- PtTeSe2S2 (P1): optB88-vdW (remark: doubtful: it includes the strain energy of another functional's geometry) energy of mixing ΔE_mix (reference states: PtTeSe4 and PtTeS4, both in space group C2/m) -0.400 meV per atom